Calculated properties

Formula & Case & Method & Remark & Result \\
\hline
solid Tl(C12H28NP2S2) (C12H28NP2S2 has SMILES CC(C)P(=S)(N=P([S-])(C(C)C)C(C)C)C(C)C) & molecular crystal, space group P-1, 2 formula units per primitive cell & rev-vdW-DF2 & this method missed its lab check on differences between like compounds; melting and decomposition are ignored; this method overstates metal-organics' vapor pressures, on average over tenfold; the crystal's vibrations may need more k-points; this functional's sublimation energies depend on the pseudopotentials & decimal logarithm of the saturated vapour pressure in Pa at 25 °C -7.7; decimal logarithm of the saturated vapour pressure in Pa at 150 °C -0.1; decimal logarithm of the saturated vapour pressure in Pa at 200 °C 1.8; decimal logarithm of the saturated vapour pressure in Pa at 250 °C 3.3; temperature giving 1 Torr saturation vapor pressure over the solid 484 K \\
solid Cu2(C7H12N3)2 (C7H12N3 has SMILES C1CN=C2[N-]CCCN2C1) & molecular crystal, space group P21/c, 2 formula units per primitive cell & r2SCAN-D4//rev-vdW-DF2 & the same calculation in rev-vdW-DF2 missed its lab check on differences between like compounds; melting and decomposition are ignored; this method overstates metal-organics' vapor pressures, on average over tenfold & decimal logarithm of the saturated vapour pressure in Pa at 250 °C 0.4 \\
solid Cr(C4H7)(C5H5)(CO)2 (C4H7 has SMILES C=C([CH2-])C) & molecular crystal, space group P21/c, 4 formula units per primitive cell & PBE0-D4//rev-vdW-DF2 & the same calculation in rev-vdW-DF2 missed its lab check on differences between like compounds; melting and decomposition are ignored; this method overstates metal-organics' vapor pressures, on average over tenfold & decimal logarithm of the saturated vapour pressure in Pa at 25 °C 1.3; decimal logarithm of the saturated vapour pressure in Pa at 50 °C 2.4; decimal logarithm of the saturated vapour pressure in Pa at 100 °C 4.2; decimal logarithm of the saturated vapour pressure in Pa at 150 °C 5.6; temperature giving 1 Torr saturation vapor pressure over the solid 316 K \\
solid Ru(C11H17)(C7H5F6) (C11H17 has SMILES CCc1c(C)c(C)[c-](C)c1C, C7H5F6 has SMILES C=C(C=C([CH2-])C(F)(F)F)C(F)(F)F) & crystallizing as discrete molecules in P21, with Z = 2 for the primitive cell & r2SCAN+rVV10//rev-vdW-DF2 & the same calculation in rev-vdW-DF2 missed its lab check on differences between like compounds; melting and decomposition are ignored & decimal logarithm of the saturated vapour pressure in Pa at 25 °C -5.1; decimal logarithm of the saturated vapour pressure in Pa at 75 °C -2.1; decimal logarithm of the saturated vapour pressure in Pa at 125 °C 0.1; decimal logarithm of the saturated vapour pressure in Pa at 175 °C 1.9; temperature giving 1 Torr saturation vapor pressure over the solid 457 K \\
solid C9H19BN2 (SMILES [BH3-]c1n(C(C)C)cc[n+]1C(C)C) & molecular crystal, space group P21/c, Z = 4 in the primitive cell & r2SCAN-D4//rev-vdW-DF2 & the same calculation in rev-vdW-DF2 missed its lab check on differences between like compounds; melting and decomposition are ignored; a very soft mode may overstate the entropy and pressure & decimal logarithm of the saturated vapour pressure in Pa at 25 °C 0.1; decimal logarithm of the saturated vapour pressure in Pa at 50 °C 1.4; decimal logarithm of the saturated vapour pressure in Pa at 100 °C 3.6; decimal logarithm of the saturated vapour pressure in Pa at 150 °C 5.2; temperature giving 1 Torr saturation vapor pressure over the solid 338 K \\
solid Al2(NHtBu)2(NMe2)4 & molecular crystal, space group P21/c, Z = 2 in the primitive cell & rev-vdW-DF2 & this method missed its lab check on differences between like compounds; melting and decomposition are ignored; this method overstates metal-organics' vapor pressures, on average over tenfold; this functional's sublimation energies depend on the pseudopotentials & decimal logarithm of the saturated vapour pressure in Pa at 25 °C -5.5; decimal logarithm of the saturated vapour pressure in Pa at 125 °C 0.3; decimal logarithm of the saturated vapour pressure in Pa at 175 °C 2.2; decimal logarithm of the saturated vapour pressure in Pa at 225 °C 3.7; temperature giving 1 Torr saturation vapor pressure over the solid 445 K \\
solid Fe2(CO)6(Se2) & molecular crystal, space group P-1, 2 formula units per primitive cell & r2SCAN-D4//rev-vdW-DF2 & the same calculation in rev-vdW-DF2 missed its lab check on differences between like compounds; melting and decomposition are ignored; this method overstates metal-organics' vapor pressures, on average over tenfold & decimal logarithm of the saturated vapour pressure in Pa at 0 °C -0.2; decimal logarithm of the saturated vapour pressure in Pa at 25 °C 1.2; decimal logarithm of the saturated vapour pressure in Pa at 50 °C 2.3; decimal logarithm of the saturated vapour pressure in Pa at 100 °C 4.2; temperature giving 1 Torr saturation vapor pressure over the solid 318 K \\
solid In2(C8H18As)2(Et)4 (C8H18As has SMILES CC(C)(C)[As-]C(C)(C)C) & molecular crystal, space group P2/c, Z = 2 in the primitive cell & r2SCAN-D4//rev-vdW-DF2 & the same calculation in rev-vdW-DF2 missed its lab check on differences between like compounds; melting and decomposition are ignored; this method overstates metal-organics' vapor pressures, on average over tenfold & decimal logarithm of the saturated vapour pressure in Pa at 25 °C -4.9; decimal logarithm of the saturated vapour pressure in Pa at 150 °C 2.0; decimal logarithm of the saturated vapour pressure in Pa at 200 °C 3.7; decimal logarithm of the saturated vapour pressure in Pa at 250 °C 5.1; temperature giving 1 Torr saturation vapor pressure over the solid 426 K \\
solid Co(C7H10N2)2(C8H5F3NO)2 (C7H10N2 has SMILES CN(C)c1ccncc1, C8H5F3NO has SMILES [O-]C(=Cc1ccccn1)C(F)(F)F) & molecular solid, space group: P-1, formula units per primitive cell: 1 & PBE0-D4//rev-vdW-DF2 & the same calculation in rev-vdW-DF2 missed its lab check on differences between like compounds; melting and decomposition are ignored; this method overstates metal-organics' vapor pressures, on average over tenfold; a free molecule has an imaginary mode; a very soft mode may overstate the entropy and pressure & decimal logarithm of the saturated vapour pressure in Pa at 25 °C -13.3; decimal logarithm of the saturated vapour pressure in Pa at 275 °C 2.7; decimal logarithm of the saturated vapour pressure in Pa at 325 °C 4.2; decimal logarithm of the saturated vapour pressure in Pa at 375 °C 5.5; temperature giving 1 Torr saturation vapor pressure over the solid 533 K \\
solid Fe(C7H6N)(C5H5) (C7H6N has SMILES N#CC[c-]1cccc1) & molecular crystal, space group P21/c, Z = 4 in the primitive cell & PBE0-D4//rev-vdW-DF2 & the same calculation in rev-vdW-DF2 missed its lab check on differences between like compounds; melting and decomposition are ignored; this method overstates metal-organics' vapor pressures, on average over tenfold & decimal logarithm of the saturated vapour pressure in Pa at 25 °C -0.1; decimal logarithm of the saturated vapour pressure in Pa at 50 °C 1.2; decimal logarithm of the saturated vapour pressure in Pa at 100 °C 3.1; decimal logarithm of the saturated vapour pressure in Pa at 150 °C 4.6; temperature giving 1 Torr saturation vapor pressure over the solid 346 K \\
solid Mg(C2H12B2N)2(dme) (C2H12B2N has SMILES [BH3-][N+]([BH3-])(C)C) & molecular crystal, space group C2/c, Z = 4 in the primitive cell & PBE0-D4//rev-vdW-DF2 & the same calculation in rev-vdW-DF2 missed its lab check on differences between like compounds; melting and decomposition are ignored; this method overstates metal-organics' vapor pressures, on average over tenfold & decimal logarithm of the saturated vapour pressure in Pa at 25 °C -2.2; decimal logarithm of the saturated vapour pressure in Pa at 150 °C 3.2; decimal logarithm of the saturated vapour pressure in Pa at 200 °C 4.6; decimal logarithm of the saturated vapour pressure in Pa at 250 °C 5.7; temperature giving 1 Torr saturation vapor pressure over the solid 389 K \\
solid Cu2(C10H19N2)2 (C10H19N2 has SMILES CC(C)(C)N=C1CCC(C)(C)[N-]1) & molecular crystal, space group P21/c, 2 formula units per primitive cell & rev-vdW-DF2 & this method missed its lab check on differences between like compounds; melting and decomposition are ignored; this method overstates metal-organics' vapor pressures, on average over tenfold; this functional's sublimation energies depend on the pseudopotentials & decimal logarithm of the saturated vapour pressure in Pa at 200 °C 0.6 \\
solid Nb2(OiPr)8(OMe)2 & molecular solid of P-1 symmetry, primitive cell containing 1 formula unit, packing assumed from the corresponding tantalum compound & r2SCAN-D4//rev-vdW-DF2 & the same calculation in rev-vdW-DF2 missed its lab check on differences between like compounds; melting and decomposition are ignored; this method overstates metal-organics' vapor pressures, on average over tenfold; a very soft mode may overstate the entropy and pressure & decimal logarithm of the saturated vapour pressure in Pa at 25 °C -1.9; decimal logarithm of the saturated vapour pressure in Pa at 75 °C 1.3; decimal logarithm of the saturated vapour pressure in Pa at 125 °C 3.6; decimal logarithm of the saturated vapour pressure in Pa at 175 °C 5.5; temperature giving 1 Torr saturation vapor pressure over the solid 364 K \\
solid Re(C5H4I)(CO)3 (C5H4I has SMILES Ic1cc[cH-]c1) & molecular crystal, space group P212121, 4 formula units per primitive cell & PBE0-D4//rev-vdW-DF2 & the same calculation in rev-vdW-DF2 missed its lab check on differences between like compounds; melting and decomposition are ignored; this method overstates metal-organics' vapor pressures, on average over tenfold; a very soft mode may overstate the entropy and pressure & decimal logarithm of the saturated vapour pressure in Pa at 25 °C -0.9; decimal logarithm of the saturated vapour pressure in Pa at 75 °C 1.5; decimal logarithm of the saturated vapour pressure in Pa at 125 °C 3.4; temperature giving 1 Torr saturation vapor pressure over the solid 363 K \\
solid Ga2(C7H10F6NO2)2(Me)4 (C7H10F6NO2 has SMILES COCCNCC([O-])(C(F)(F)F)C(F)(F)F) & molecular crystal, space group P21/c, 2 formula units per primitive cell, hypothetical packing copied from the In analogue & rev-vdW-DF2 & this method missed its lab check on differences between like compounds; melting and decomposition are ignored; this method overstates metal-organics' vapor pressures, on average over tenfold; the molecule's bonds changed as the crystal relaxed, so its structure may be wrong; the molecule's bonding changes as it leaves the crystal; this functional's sublimation energies depend on the pseudopotentials & decimal logarithm of the saturated vapour pressure in Pa at 25 °C -0.8; decimal logarithm of the saturated vapour pressure in Pa at 75 °C 1.8; decimal logarithm of the saturated vapour pressure in Pa at 125 °C 3.8; temperature giving 1 Torr saturation vapor pressure over the solid 355 K \\